formula  functional  remark  thermochemical threshold Eth(0 K) [eV]
gas-phase dissociative electron attachment e⁻ + TeCl(OtBu) → Te(OtBu)⁻ + Cl  CCSD(T)//ωB97X-D3(BJ)  not checked against measurements  0.86